| Crystal | System | Method | Remark | Result |
|---|---|---|---|---|
| a-SiO₂ functionalized with OH at 4.1 groups/nm² | C atom (in C2H5OSb; bonded to 2 H, O and C) of the adsorbed product of the step O-H* + O-Sb(OEt)2* → (O)2Sb(OEt)* + EtOH (earlier: Sb(OEt)3 binds at O-H and loses OEt as EtOH), θ = 0.69 nm⁻² | HSE06 ΔSCF on r²SCAN+rVV10 geometries | not checked against measurements; one small patch, and a learned potential made the glass; the surface is metastable, as it has a lower form; the product may have lower forms; less sure, as electrons probably drifted into a level that the hole pulls down | core-level C 1s binding-energy shift (relative to C bonded to 2 H, O and C in gaseous Sb(OEt)3) -0.08 eV |
| a-HfO₂ functionalized with OH at 6.7 groups/nm² | C atom (bonded to 3 H and Al; 0.3 Å below the adsorbate-free surface's top heavy atom) of intact adsorbed AlMe2(OiPr), θ = 0.84 nm⁻² | r²SCAN ΔSCF on r²SCAN+rVV10 geometries | not checked against measurements; one small patch, and a learned potential made the glass | core-level C 1s binding-energy shift (relative to C bonded to 3 H and Al in gaseous AlMe2(OiPr), 1.95 Å from its heavy neighbour) -2.35 eV; initial-state part of the C 1s shift (relative to C bonded to 3 H and Al in gaseous AlMe2(OiPr), 1.95 Å from its heavy neighbour) -1.15 eV; final-state (screening) part of the C 1s shift (relative to C bonded to 3 H and Al in gaseous AlMe2(OiPr), 1.95 Å from its heavy neighbour) -1.20 eV |